Simulation summary

[DD-PBE0 on HSE06 geometries] GaN, N_{Ga} defect, charge -2, spin 1, about C1 symmetry, nucleus: Ga with 4 N at 1.91 to 1.93 Å, 1.91 Å from the atom with the most spin (remark: the state is in doubt; the ground state is unsure): nuclear quadrupole coupling constant (NQCC) of gallium-69 = 26.4 MHz, spin-up minus spin-down electron count in the atom's Voronoi cell = 0.056 electrons
[DD-PBE0 on HSE06 geometries] beta-Ga2O3, (O_{i}–Hf_{Ga}) defect complex, charge 0, spin 1/2, on the Ga site with 6 O at a mean 2.00 Å, about C1 symmetry, nucleus: Ga with 5 O at 1.86 to 2.00 Å, 2.0 Å from the atom with the most spin (remark: this charge is never the stable one): nuclear quadrupole coupling constant (NQCC) of gallium-69 = 21.4 MHz, spin-up minus spin-down electron count in the atom's Voronoi cell = -0.010 electrons